Computed values

| Formula | Symmetry | System | Method | Remark | Smallest-magnitude eigenvalue of the iron-57 hyperfine A-tensor [MHz] | Intermediate-magnitude eigenvalue of the iron-57 hyperfine A-tensor [MHz] | Principal ⁵⁷Fe hyperfine coupling constant of largest magnitude [MHz] | Core spin-polarisation part of the isotropic HFCC a_iso of ⁵⁷Fe [MHz] |
|---|---|---|---|---|---|---|---|---|
| beta-Ga2O3 | C2/m | Ca on Ga's site next to Fe on Ga's site, charge -1, spin 5/2, on the Ga site with 6 O at a mean 2.00 Å and the Ga site with 6 O at a mean 2.00 Å, about C1 symmetry, nucleus: Fe with 6 O at 1.88 to 2.13 Å, part of the defect and with the most spin | HSE | transition-metal guests' couplings missed their lab check; the orbital term is left out, and may be large | -20.6 | -20.8 | -20.9 | -29.8 |